Computed values

- AlSb: r2SCAN+rVV10 ΔEf -0.23 eV atom⁻¹ [expt.: formation enthalpy = -50.4 kJ/mol (zincblende, 298.15 K)]
- V₆Ti₇N₁₂ (R3̄): DFT-r2SCAN calculated bandgap 0.00 eV
- InAg₂SbO₆ (Cccm): r2SCAN+rVV10 (remark: the magnetic order is undecided) magnetic moment per atom 0.00 μ_B/atom
- MoMn₃N₄ (R3̄m): DFT-r2SCAN theoretical density 6.84 g/cm³, energy relative to the most stable decomposition products 10 meV atom⁻¹, cohesive energy of the solid 4.92 eV atom⁻¹, density of states at the Fermi energy 0.12 per eV per atom
- SnHgSr (P6₃mc): r2SCANh theoretical density 7.74 g/cm³, energy relative to the most stable decomposition products -37 meV atom⁻¹
- Mn₃B (Cmcm): r2SCAN, by a search for non-collinear orders total magnetization from a noncollinear calculation 0.00 μB per formula unit
- Nb₃N₂ (P3̄1m): DFT-r2SCAN ΔEf -1.13 eV atom⁻¹
- Ti₃AlYCa₃O₁₂ (P1): B3LYP magnetic moment per atom 0.00 μ_B/atom
- MnW₄Si₂ (Immm): DFT-r2SCAN cell volume per atom 15.1 Å^3/atom
- GaPa₂As (Cmcm): DFT-r2SCAN (remark: the magnetic order is undecided) site magnetic moment (max.) 0.26 μ_B, magnetization 0.00 T, absolute DOS spin polarization at EF 0.00 %, magnetic energy difference ΔE = E_other − EFM (lowest-energy other order) -1 meV per magnetic atom
- Pd2SnBi2 (Cmc21): r2SCAN+rVV10 magnetic moment per atom 0.00 μ_B/atom
- LaYO3 (Cm), (110) surface: DFT-r2SCAN E_surf 1.06 J/m^2
- CuZn2FeTe4 (I-42m): r2SCAN+rVV10 magnetic moment per atom 0.00 μ_B/atom
- Al₂Be₃Sr₂B₂O₁₁ (I4̄m2), spin-restricted: DFT-r2SCAN cell volume per atom 9.3 Å^3/atom
- CrMgS₂ (C2/c), (1 1 3̄) surface: DFT-r2SCAN work function Φ 3.94 eV
- ZnNaAs (P4/nmm): DFT-r2SCAN calculated Eg (direct) 0.93 eV
- Mo₂MgO₄ (P2/m): r2SCAN+U theoretical density 5.68 g/cm³
- Bi₂BaO₆ (Pmma): r2SCANh magnetic moment per atom 0.00 μ_B/atom
- Zn₄PF₅ (P2), spin-restricted: r2SCAN+rVV10 theoretical density 4.94 g/cm³, cohesive energy of the solid 3.47 eV atom⁻¹
- LaNbO (P4/nmm): DFT-r2SCAN site magnetic moment (max.) 0.78 μ_B, magnetization 0.00 T, absolute DOS spin polarization at EF 0.00 %, magnetic energy difference ΔE = E_other − EFM (lowest-energy other order) -112 meV per magnetic atom
- PtSb2S4 (C2/m): r2SCAN+rVV10 ΔEf -0.29 eV atom⁻¹
- Bi₂SbTe₅ (R3̄m): r2SCAN+rVV10 (remark: the magnetic order is undecided) magnetic moment per atom 0.11 μ_B/atom
- CdInSbTe (R3m): r2SCAN+rVV10 modulus of elasticity in shear 12 GPa, Young's modulus (Y) 34 GPa
- In2O (P-3m1): DFT-r2SCAN ΔEf -0.75 eV atom⁻¹